With DFT-HSE06, we obtain for the (100) ZnTl2F4 surface (I4/mmm, tetragonal) (4.1 Å film) an average nearest-neighbor distance of 2.174 Å, a film thickness (nucleus to nucleus) of 3.535 Å and a shortest interatomic distance d_min of 1.946 Å. With DFT-r2SCAN, we obtain for the (110) Ga3Pt2Mg4 surface (C2/m, monoclinic) (8.1 Å film) an average nearest-neighbor distance of 2.577 Å, a film thickness (nucleus to nucleus) of 7.496 Å and a shortest interatomic distance d_min of 2.440 Å. With DFT-PBEsol, we obtain for a (100) film of NiTiBaAs2 (about 12 Å thick, with Zr for the outermost Ti) an average nearest-neighbor distance of 2.593 Å, a distance between the outermost atomic planes of 10.22 Å and a distance from a substituted site to the nearest host atom in the film of 2.558 Å. With DFT-PBEsol, we obtain for a (101) film of MoSi2 (about 12 Å thick, with Ge for the outermost Si) an average nearest-neighbor distance of 2.566 Å, a distance between the outermost atomic planes of 10.82 Å and a distance from a substituted site to the nearest host atom in the film of 2.601 Å. With DFT-r2SCAN, we obtain for the (10-11) Sn4CuCo2 surface (R-3m, rhombohedral) (10.5 Å film) an average nearest-neighbor distance of 2.559 Å, a film thickness (nucleus to nucleus) of 9.062 Å and a shortest interatomic distance d_min of 2.513 Å. With DFT-r2SCAN, we obtain for the (100) Ni2ZrSi2 surface (I4/mmm, tetragonal) (9.3 Å film) an average nearest-neighbor distance of 2.342 Å, a film thickness (nucleus to nucleus) of 7.862 Å and a shortest interatomic distance d_min of 2.201 Å. Calculations on the (10-11) Y3Ca surface (P63/mmc, hexagonal) (8.5 Å film) with DFT-r2SCAN yield an average nearest-neighbor distance of 3.486 Å, a film thickness (nucleus to nucleus) of 7.356 Å and a shortest interatomic distance d_min of 3.432 Å. With DFT-HSE06, we obtain for the (100) NaBGeO4 surface (I-4, tetragonal) (7.2 Å film) an average nearest-neighbor distance of 1.631 Å, a film thickness (nucleus to nucleus) of 5.466 Å and a shortest interatomic distance d_min of 1.370 Å.